Computed values

[DFT (PBE)] HfVS4, sheet, in-plane uniaxial ε = -1.6%, ⊥ shortest lattice translation: net magnetic moment = 0.17 μB/atom
[DFT (PBE)] TiCo2Pd [P4mm, No. 99], with the lattice vectors of MnCo2Pd: net magnetic moment = 0.83 μB/atom
[DFT (PBE)] Mn3Te4 [R-3m], on the lattice of Pt3Te4: net magnetic moment = 0.99 μB/atom
[DFT-LDA] FeCo2Ni3 [P4mm, No. 99]: net magnetic moment = 1.23 μB/atom
[DFT (PBE)] Mn3Fe3Pb2 [P-6m2, No. 187]: net magnetic moment = 1.43 μB/atom
[r2SCAN meta-GGA] Zr2VN [P63/mmc], on the lattice of Zr2AlN: net magnetic moment = 0.47 μB/atom
[PBE+U] CaMgFe4O8 [R3m, No. 160]: net magnetic moment = 0.71 μB/atom
[r2SCAN meta-GGA] VFeGe [P-62m, No. 189]: net magnetic moment = 0.55 μB/atom
[HSE03] LaYCr2O6 [R3, No. 146]: net magnetic moment = 0.00 μB/atom
[r2SCAN meta-GGA] CsInV2O7 [P2/c]: net magnetic moment = 0.00 μB/atom
[DFT-LDA] CoNiAl2 [P4/mmm, No. 123]: net magnetic moment = 0.06 μB/atom
[DFT (PBE)] KNaNiF4 [Fmm2, No. 42], (110) biaxial strain, ε = -1%: net magnetic moment = 0.00 μB/atom
[r2SCAN meta-GGA] Mn2PtZn [P4/mmm, No. 123]: net magnetic moment = 0.00 μB/atom
[LDA (VWN)] Co2CCl2 [P-3m1, No. 164]: net magnetic moment = 0.28 μB/atom
[DFT (PBE)] GdAgS2 [R3m, No. 160]: net magnetic moment = 1.75 μB/atom
[DFT (PBEsol)] CaNi4O8 [R-3m]: net magnetic moment = 0.14 μB/atom